Task: estimate the rev-vdW-DF2 on r²SCAN+rVV10 geometries result for single Re atom on S-deficient freestanding monolayer 1H-WS2, one S atom removed from the top surface (remark: not checked against measurements; from below, a trap on the path costs more to leave).
Answer: Ea for penetration of the sheet from above, from the landing site 4.22 eV and bottom-to-top penetration barrier (Eb) from the as-landed adsorbed state 2.07 eV

Q: What does r²SCAN+rVV10 give for layered hexagonal (held flat) GaN with Gd on 16.7% of the cation sites (clamped to the wurtzite phase's (0001) plane at +3% biaxial strain, one quasi-random Ga40Gd8N48 cell) (remark: not checked against measurements)?
A: The lattice constant a is 3.389 Å and the lattice constant c is 4.883 Å.

Q: What does LAK on r²SCAN geometries give for an O atom (bonded to 4 In at 2.11 to 2.36 Å) in a-In2O3 (quenched sample no. 1, free of defects) (remark: such values missed their lab check; a learned potential made the glass)?
A: The ¹⁷O C_Q is 3.08 MHz.

Q: What does r²SCAN give for a substitutional vanadium atom in diamond cubic silicon (Fd-3m, #227) (defect charge -1, spin magnetic moment 2 μB)?
A: The radial distance R of the 4 nearest Si atoms from V is 2.43 Å and the radial force constant kr between V and each of its 4 nearest Si neighbours is 8.0 eV/Å².

Task: estimate the LAK on r²SCAN geometries result for a Zn atom (bonded to 4 O; 3.53 Å from the defect) at an O vacancy (charge 0; the missing O was bonded to 2 In and 1 Ga; nearest metals Ga at 1.5 Å, In at 1.8 Å, In at 2.5 Å, Ga at 3.4 Å and Zn at 3.5 Å) in amorphous In-Ga-Zn oxide (In:Ga:Zn = 3:1:2) (remark: such values missed their lab check; a learned potential made the glass).
Answer: ⁶⁷Zn NMR quadrupolar coupling parameter C_Q 12.4 MHz

Q: What does r²SCAN+rVV10 give for ZrO2 with the monoclinic P21/c structure and 18.8% cationic substitution by Sn (zero pressure, one Zr26Sn6O64 SQS)?
A: The crystal density is 6.049 g cm⁻³ and the effective polar vibrational mode frequency is 335 cm^-1.

Task: estimate the rev-vdW-DF2 result for Al(C2H5)3 adsorbed on Al/Sc-terminated Al3Sc(111) precovered with 16.4 Al per nm² (1.16 nm² cell) (remark: the surface itself rearranges; an adsorbed state may be short-lived).
Answer: minimum Al-Al bond length between adsorbate and surface 2.64 Å, nearest-neighbour C_ads–Al_surf distance 2.09 Å, maximum Al-C bond length within the adsorbate 2.44 Å and d_max(C-C) within the adsorbate 1.54 Å

Task: estimate the rev-vdW-DF2//r²SCAN+rVV10 result for the reaction butanal → C4H8O* (in which its C bonds to the surface's N) on clean TiN(100) surface (slab cell with a surface area of 1.16 nm²) (remark: not checked against measurements).
Answer: reaction energy from the separated reactants to the adsorbed products -0.95 eV

Q: What does BEEF-vdW on rescaled rev-vdW-DF2 geometries give for Cl_Si in δ-Ni2Si(100) (Ni termination, depth 3.1 Å) (c > a > b cell setting) (remark: the same calculation in rev-vdW-DF2 missed its lab check on pure metals; reference state: metastable, as a structure with a displaced host atom lies lower)?
A: The ΔE_seg (this site minus the equivalent site at 3.5 Å depth) is 0.17 eV.

Task: estimate the r²SCAN result for a nearest-neighbor N(S)–v(S) pair in 2H-molybdenum disulphide (P6_3/mmc, #194) (2H polytype, at the measured lattice, charge +1, atom: N with 3 Mo at 1.93 Å, part of the defect).
Answer: net Bader charge on N in the ground state -1.27 e

Q: What does HSE06 on r²SCAN geometries give for a Ga atom (bonded to 4 O; 3.10 Å from the defect) at an O vacancy holding two H (charge 0; as two H on metals; the missing O was bonded to 2 Ga and 1 Zn; nearest metals Zn at 1.9 Å, Ga at 1.9 Å, Ga at 2.1 Å, Ga at 3.0 Å and Ga at 3.1 Å) in amorphous oxide with a metal composition of In:Ga:Zn = 1:1:4 (remark: such values missed their lab check; a learned potential made the glass; includes a lasting rearrangement of the glass; the sign means little, as η is near 1)?
A: The ⁷¹Ga NMR quadrupolar coupling parameter C_Q is -6.5 MHz.

Task: estimate the r²SCAN+rVV10 result for polar orthorhombic (Pca21) HfO2 with N on 1.56% of the anion sites and F on 1.56% of the anion sites (stress-free, Hf32O62NF cell) (remark: not checked against measurements).
Answer: lattice constant a 5.232 Å, b-axis lattice constant 5.023 Å and lattice constant c 5.052 Å

Q: What does HSE06 ΔSCF on r²SCAN+rVV10 geometries give for a surface O atom (bonded to 2 Zn, and to Al of the adsorbate; 0.1 Å below the adsorbate-free surface's top heavy atom) beside the adsorbed product of the step O-AlMeCl* + H2O → O-AlCl(OH)* + CH4 (earlier: AlMe2Cl monomer binds at O-H and loses Me as CH4) on amorphous InGaZnO4 with 6.9 OH groups/nm² (θ = 0.86 nm⁻²) (remark: its lab check passed, but had no case like this; one small patch, and a learned potential made the glass; the surface is metastable, as it has a lower form; the product may have lower forms)?
A: The O 1s BE (vs. E_vac of the adsorbate-free surface, one-point calibration to experiment) is 535.03 eV and the ΔEB(O 1s) relative to the substrate line is 0.50 eV.

Task: estimate the r²SCAN+rVV10 result for a shorted capacitor of wurtzite Ga0.67Sc0.33N (0001) between Ta-ended TaN(111) electrodes (8 cation planes thick, ordered alloy with zigzag chains of the rarer cation, rock-salt TaN strained to fit the film, single domain) (remark: not checked against measurements; the electrode is strained by up to 6.5%; an interface reacted).
Answer: out-of-plane E-field in the film (negative if depolarizing) -3.9 MV/cm

Q: What does HISS + transition-state theory with a kT/h prefactor give for regular aluminum-oxygen bond near the interface of amorphous HfO2 on amorphous Al2O3 (1.3 Å into the amorphous Al2O3 from interface 1, total charge 0, reaction: Al-O + H2 → Al-H + H-O) (remark: one path at one site in one model; the bonds that change differ from those named; not checked against measurements)?
A: The common logarithm of the forward rate coefficient in s⁻¹, with zero-point correction, at 125 °C is -4.3, the common logarithm of the forward rate coefficient in s⁻¹, with zero-point correction, at 400 °C is 2.9, the log10 of the backward rate constant in s⁻¹, including ZPE correction, at 125 °C is 6.1 and the log10 of the backward rate constant in s⁻¹, including ZPE correction, at 400 °C is 9.1.

Q: What does optB88-vdW//rev-vdW-DF2 give for the splitting of surface-bound Mo(NH2)I into surface-bound Mo(NH)I and one hydrogen adatom on the (001) face of beta-Mo2N terminated by molybdenum and nitrogen (remark: this method puts whole depositions too far uphill; the program warned about an electronic state)?
A: The ΔEr (each adsorbed species calculated separately) is 0.07 eV.

Q: What does LDA give for polar orthorhombic (Pca21) HfO2 with Ce on 6.25% of the cation sites ((111) film, +3% biaxial strain, Hf30Ce2O64 SQS cell, single domain, axis 1 = long axis, axis 3 ∥ P (fluorite reference)) (remark: not checked against measurements)?
A: The piezoelectric tensor element e31 is -2.47 C/m2, the piezoelectric tensor element e32 is -1.75 C/m2, the piezoelectric tensor element e15 is -0.37 C/m2 and the piezoelectric tensor element e24 is 0.80 C/m2.

Q: What does HSE06 give for YWC2 (Pnma, #62) (at the r2SCAN equilibrium geometry, lattice constants ordered b < a < c)?
A: The specific Sharvin conductance, (111) plane is 0.358 ×10¹⁵ S/m².

Q: What does LAK ΔSCF on r²SCAN geometries give for a Ga atom (neighbours O at 1.85, 1.86, 1.87 and 1.91 Å; nearest metal Zn at 2.88 Å; 2.62 Å from the defect) at an O vacancy (charge +2; the missing O was bonded to 3 Ga; nearest metals Ga at 2.3 Å, Ga at 2.6 Å, Ga at 2.8 Å, Ga at 2.8 Å and Zn at 2.9 Å) in amorphous In-Ga-Zn oxide (In:Ga:Zn = 1:3:2) (remark: not checked against measurements; a learned potential made the glass; without the cell's charged background, about 0.2 eV higher per unit of positive charge)?
A: The gallium 2p core-level binding energy minus its mean value in the film without defects is 0.39 eV.

Task: estimate the transition-state theory on ωB97M-V//r²SCAN+rVV10 result for the reaction O-H* + O-Si(OEt)3* → (O)2Si(OEt)2* + EtOH (later ligand exchange; following O-H* + Si(OEt)4 → O-Si(OEt)3* + EtOH; the grafted Si is bonded to one O of the surface) on amorphous SiO2 with 4.1 OH/nm² (lateral cell area of 1.45 nm²) (remark: r2SCAN+rVV10 missed its lab check on barriers; one patch of a glass that a learned potential made).
Answer: log10[k(100 °C)/s⁻¹] -4.8, log10[k(200 °C)/s⁻¹] -1.3, log10[k(300 °C)/s⁻¹] 0.9 and log10[k(400 °C)/s⁻¹] 2.5

Task: estimate the transition-state theory on optB88-vdW//r²SCAN+rVV10 result for RuO4 adsorbed on a full inhibitor layer of (dimethylamino)dimethyl(octyl)silane (bound by SiMe2(nOct)(NMe2) → SiC12H28N* + ½ H2; 1.3 per nm²) on bare Cu(111) slab (slab cell with a surface area of 1.48 nm²) (remark: not checked against measurements; with estimated vibrations).
Answer: Arrhenius activation energy of molecular desorption at 250 °C 3.07 eV, log10 of the first-order rate constant for molecular desorption in s⁻¹ at 150 °C -19.6, log10 of the first-order rate constant for molecular desorption in s⁻¹ at 250 °C -12.6 and log10 of the first-order rate constant for molecular desorption in s⁻¹ at 350 °C -7.8

Task: estimate the HSE06 ΔSCF on r²SCAN geometries result for a Ga atom (neighbours O at 1.94, 1.94, 1.98, 1.98 and 2.00 Å; nearest metal Ga at 2.91 Å; 2.5 Å from the defect) at an O vacancy (charge +2; the missing O was bonded to 3 Ga; nearest metals Ga at 2.0 Å, Ga at 2.1 Å, Ga at 2.5 Å, In at 3.0 Å and Ga at 3.3 Å) in amorphous In-Ga-O with In:Ga = 1:5 (remark: not checked against measurements; a learned potential made the glass; without the cell's charged background, about 0.2 eV higher per unit of positive charge).
Answer: gallium 2p core-level binding energy minus its mean value in the film without defects 0.74 eV

Q: What does ωB97M-V//ωB97X-D3(BJ) give for gaseous MgHCl (name: chlorohydridomagnesium) (remark: not checked against measurements)?
A: The vertical ionization energy is 10.99 eV, the adiabatic ionization energy is 10.45 eV, the adiabatic electron affinity is 0.41 eV and the vertical detachment energy (VDE) of the anion is 1.05 eV.

Q: What does HSE06 on r²SCAN geometries give for a Zn atom (bonded to 4 O; 3.49 Å from the defect) at an O vacancy holding two H (charge +2; as one H on metal and a hydroxyl; the missing O was bonded to 2 In and 2 Zn; nearest metals In at 2.0 Å, Zn at 2.5 Å, In at 2.8 Å, Zn at 3.1 Å and Zn at 3.5 Å) in amorphous oxide with a metal composition of In:Ga:Zn = 1:1:2 (remark: such values missed their lab check; a learned potential made the glass)?
A: The ⁶⁷Zn NMR quadrupolar coupling parameter C_Q is 30.2 MHz.